## L12 FePd3 (Pm-3m)
HISS results
remark: doubtful: the run may have ended in a false, metastable or unconverged electronic or spin state
DOS within ~0.2 eV of E_F: 0.307 states/eV per atom
spin polarisation near the Fermi level: -54.26 %
largest local magnetic moment (spin contribution): 3.929 μB
lab value: ordered moment = 3.1 μB (ordered, for Fe)

## NiRu2 (Cmcm, no. 63)
AM05 results
DOS within ~0.2 eV of E_F: 1.117 states/eV per atom

## ScSi2 (I41/amd, no. 141)
HSEsol results
DOS within ~0.2 eV of E_F: 0.302 states/eV per atom

## Zr4MgN5 (Immm, no. 71), under biaxial strain of -1.5% in the (001) plane
HSE06 results
DOS within ~0.2 eV of E_F: 0.198 states/eV per atom
E(ε) − E(0): 9.221 meV per atom
average in-plane stress (tensile positive): -8.591 GPa

## Ga3AuZr2 (R-3m, no. 166), under biaxial strain of +1.2% in the (11-20) plane
MGGAC results
DOS within ~0.2 eV of E_F: 0.494 states/eV per atom

## Pt3Cu2 (R-3m), at 20 GPa
LDA results
DOS within ~0.2 eV of E_F: 0.768 states/eV per atom

## CaNi2AlGa (I-4m2)
HSEsol results
DOS within ~0.2 eV of E_F: 0.414 states/eV per atom

## CaAuZn2Ge (I4mm)
vdW-DF-cx results
DOS within ~0.2 eV of E_F: 0.352 states/eV per atom

## Mn6O (P-31m, no. 162), -2.25% [11-20] uniaxial strain
vdW-DF3-opt1 results
DOS within ~0.2 eV of E_F: 1.141 states/eV per atom

## TiNi2Ga (P4/mmm)
MS1 results
DOS within ~0.2 eV of E_F: 0.710 states/eV per atom
⟨v_F⟩: 3.180 10⁵ m/s

## NiLaO3 (P4/mbm, no. 127)
r2SCAN+rVV10 results
DOS within ~0.2 eV of E_F: 0.117 states/eV per atom
spin polarisation near the Fermi level: 99.43 %
largest local magnetic moment (spin contribution): 1.013 μB

## Ir2Pd3RuSi3 (Amm2, no. 38), fixed RuPd3Ni2Si3 cell
BEEF-vdW results
DOS within ~0.2 eV of E_F: 0.555 states/eV per atom

## ZnSr4Si3 (Pmm2, no. 25)
PBEsol results
DOS within ~0.2 eV of E_F: 0.490 states/eV per atom

## Fe5Co3PtNi (P4mm)
LDA results
DOS within ~0.2 eV of E_F: 0.933 states/eV per atom
spin polarisation near the Fermi level: -58.72 %
largest local magnetic moment (spin contribution): 2.682 μB

## Ni2PdPt2Fe5 (P4/mmm, no. 123), +2.4% biaxial (100) strain at constant perpendicular cell length
PBEsol results
DOS within ~0.2 eV of E_F: 0.743 states/eV per atom
spin polarisation near the Fermi level: -52.21 %
largest local magnetic moment (spin contribution): 2.850 μB
average in-plane stress (tensile positive): 10.82 GPa

## SnHf3 (Pm-3m, no. 221)
LDA results
DOS within ~0.2 eV of E_F: 0.983 states/eV per atom
⟨v_F⟩: 3.046 10⁵ m/s

## W4AuGeC2 (P-6m2)
LDA results
DOS within ~0.2 eV of E_F: 0.540 states/eV per atom

## SnGeCSi5 (P222), -1.5% uniaxial strain along [001]
HSE06 results
DOS within ~0.2 eV of E_F: 0.048 states/eV per atom

## Pd3Rh (Cmmm, no. 65)
HSE06 results
DOS within ~0.2 eV of E_F: 1.052 states/eV per atom
⟨v_F⟩: 3.599 10⁵ m/s
G_VRH: 70.91 GPa
polycrystalline Young's modulus (Hill): 190.6 GPa
Poisson's ratio (Voigt–Reuss–Hill average): 0.344
longitudinal sound speed in the polycrystalline material: 4.969 km s⁻¹

## CoPtFe3Mn3 (P4mm, no. 99), +1.5% biaxial (001) strain at constant perpendicular cell length
PBEsol results
remark: doubtful
DOS within ~0.2 eV of E_F: 1.218 states/eV per atom
spin polarisation near the Fermi level: 1.71 %
largest local magnetic moment (spin contribution): 2.086 μB
E(ε) − E(0): 6.464 meV per atom
average in-plane stress (tensile positive): 6.297 GPa

## NbLaP2 (R-3m, no. 166), fixed LaHfP2 cell
LDA results
DOS within ~0.2 eV of E_F: 0.421 states/eV per atom
⟨v_F⟩: 3.694 10⁵ m/s

## Al3Pd4MgCa2 (P-4m2, no. 115)
r2SCAN results
DOS within ~0.2 eV of E_F: 0.427 states/eV per atom

## HgFe5 (Cmmm, no. 65)
HSE06 results
DOS within ~0.2 eV of E_F: 0.430 states/eV per atom
spin polarisation near the Fermi level: -49.99 %
largest local magnetic moment (spin contribution): 3.276 μB

## Ti3Ru2Cu (P4/mmm), +2.4% uniaxial strain along [001]
LDA (VWN) results
DOS within ~0.2 eV of E_F: 0.717 states/eV per atom

## Ti7As (I4/mmm, no. 139)
TASK results
DOS within ~0.2 eV of E_F: 1.008 states/eV per atom

## PdIr3Sc4 (Cmmm, no. 65)
r2SCAN results
DOS within ~0.2 eV of E_F: 0.331 states/eV per atom

## CoMnTi6 (I4/mmm, no. 139), at 1.5 GPa
r2SCAN results
DOS within ~0.2 eV of E_F: 1.091 states/eV per atom

## GaMnPdBa (R3m, no. 160)
LDA results
DOS within ~0.2 eV of E_F: 0.862 states/eV per atom
⟨v_F⟩: 2.271 10⁵ m/s
spin polarisation near the Fermi level: -39.21 %
largest local magnetic moment (spin contribution): 3.353 μB

## NiPtMn2N (P4/mmm, no. 123), at 10 GPa
PBEsol results
DOS within ~0.2 eV of E_F: 0.953 states/eV per atom
spin polarisation near the Fermi level: 31.91 %
G_VRH: 98.36 GPa
polycrystalline Young's modulus (Hill): 259.0 GPa
elastic stiffness c11: 337.4 GPa
elastic stiffness c12: 147.1 GPa

## SnIn4C2S (P-6m2, no. 187)
TPSS results
DOS within ~0.2 eV of E_F: 0.213 states/eV per atom

## Ni5TlAs (P4/mmm), on the lattice of Ni5AlAs
PBEsol results
DOS within ~0.2 eV of E_F: 0.217 states/eV per atom

## Ni3Pt4Cu (P4/mmm), +2% uniaxial strain along [001]
LDA results
DOS within ~0.2 eV of E_F: 1.507 states/eV per atom
spin polarisation near the Fermi level: -30.35 %
largest local magnetic moment (spin contribution): 0.588 μB
E_MAE (easy axis > 0): 0.228 meV per atom
magneto-crystalline anisotropy energy (MAE) per volume (positive values favour an easy axis): 2.883 MJ/m³
orbital moment of the most magnetic element: 0.001 μB